Calculated properties

Formula; Symmetry; System; Theory; Remark; Result
AuCoF6; -; sheet; DFT (r2SCAN); -; maximum local spin moment 2.996 μ_B
TaZrSi(001); I4/mmm; 14.6 Å film; HSE03; doubtful: it includes the strain energy of another functional's geometry; γ_surf 1.91 J/m^2
AgLaOSe; P4/nmm; -; DFT (PBEsol); -; calculated energy band gap 1.20 eV
Sn2HfS6; -; two-dimensional (2D) nanosheet; DFT (PBEsol); -; ionization potential 6.81 eV
picotpaulite (TlFe2S3); -; neutral S monovacancy (4-fold site), 24-atom cell; DFT (PBEsol); doubtful; "density of states within about 0.4 eV of the Fermi energy 0.536 states/eV per atom; spin polarisation in the vicinity of the Fermi level -0.37 %; maximum local spin moment 1.839 μ_B"
AgScTe2; P-421m; neutral Ag monovacancy, 32-atom cell, from the pure elements; r²SCAN+D3(BJ); -; ΔEf 0.56 eV
L12 Co3V; -; Cr on the vanadium site, 1 in 8; r²SCAN+rVV10; -; substitution energy 1.27 eV
Ca2AlF8; C2/m; (100) surface, 13.1 Å film; HISS; -; work function Φ 9.36 eV